Calculated properties

formula, symmetry, system, theory, remark, result
GeTi, -, "(001) surface slab, thickness ~9 Å, Si replacing the outermost Ti atoms", HSE06, -, density of states within about 0.2 eV of the Fermi energy 0.396 states/eV per atom
Ge2Si9Sn5, #1, "neutral Si vacancy defect (Vac(Si)) (site 6 of 9), 32-atom supercell, referenced to the pure elements", SG4, doubtful: it includes the strain energy of another functional's geometry, E_form 1.53 eV
Fe2SnU2, #127, "In substituting for Sn (In(Sn)), 25% In substitution", HISS, "doubtful: the average over energy may be far from the value at the Fermi level itself, and can even change the other way", density of states within about 0.4 eV of the Fermi energy 0.474 states/eV per atom
Pt2Cu4Al9, R3, "neutral Al vacancy (site 4 of 5), 30-atom cell", r²SCAN, -, density of states within about 0.4 eV of the Fermi energy 0.195 states/eV per atom
NbIr5Ga4, P4/mmm, -, r²SCAN+D3(BJ)+SOC, doubtful: it includes the strain energy of another functional's geometry, formation energy from the elements -0.50 eV per atom
Ca6NiAs2, P-62m, -, MS-B86bl, -, density of states within about 0.4 eV of the Fermi energy 0.513 states/eV per atom
Au2NbV3, #38, -, TPSS, doubtful: it includes the strain energy of another functional's geometry, energy relative to the composition-weighted average of Nb2Au and V2Au in their Fmmm forms 15.12 meV per atom
Au5Cu6Ni, #65, -, HSE06, -, density of states within about 0.4 eV of the Fermi energy 0.207 states/eV per atom
CuHfZn, #187, -, TASK, -, density of states within about 0.2 eV of the Fermi energy 0.616 states/eV per atom; average vF 5.408 10⁵ m/s
Cl6SbSe11, #8, well-separated dopants, rVV10, doubtful: the reference from which the result counts may be unsound, pair interaction energy E_int (negative values indicate attraction) -0.535 eV
chalcopyrite AgAlSe2, I-42d, "Be substituting for Ag, 1 in 8", r²SCAN, -, "unit-cell edge length a 5.933 angstrom; c-axis length 10.97 angstrom; doped-site bond distance d_avg, averaged over the 4 nearest neighbours 2.321 angstrom; atomic volume change ΔΩ/Ω0 -1.952 %"
cubic titanium trialuminide, -, "Ir substituting for Al (Ir(Al)), substitution level 1/24", rMS-RPBEl, doubtful: it includes the strain energy of another functional's geometry, ΔE_sub -2.23 eV
Al2SeSi, #122, "(110) face, 8.0 Å thick", r²SCAN+D3(BJ), doubtful: it includes the strain energy of another functional's geometry, surface energy σ 0.90 J/m^2
Al4CuNiRu4, #83, -, PET-OMat-S (machine-learned potential), -, elastic-constant Debye temperature TD 471.5 K
Ca2Ge3Pd4Zn, #115, -, SOGGA11, -, density of states within about 0.4 eV of the Fermi energy 0.504 states/eV per atom
Mn3Al10, P63/mmc, -, LDA, doubtful: it includes the strain energy of another functional's geometry, formation energy from the elements -0.25 eV per atom